Simulation summary

When a lithium–hafnium defect pair (LiAl–HfAl) in wurtzite AlN [No. 186] (charge-state-specific ground-state geometry) is calculated with DFT-r2SCAN (remark: not checked against measurements), the V_rel (q = +1, EF = VBM) is 10.8 Å³, the relaxation volume in charge state +1 with the Fermi level at the conduction band minimum is 17.6 Å³, the dE_f/dε_∥ ((001) biaxial strain, tension positive, charge state +1, EF = E_VBM) is -213 meV/%, the rate of change of the formation energy with uniaxial-stress tensile strain along [100], q = +1, Fermi energy at the valence band edge, lowest value over orientations is -78 meV/% and the strain coefficient of the formation energy (tension positive) for uniaxial loading along [100] with free lateral relaxation, most positive over orientations, charge +1, Fermi level at EV is -71 meV/%.